First-principles data

compound  space group  case  theory  calculated Eg^dir [eV]
SnH8  I-4m2  at 1 GPa  evGW0@r2SCAN  8.894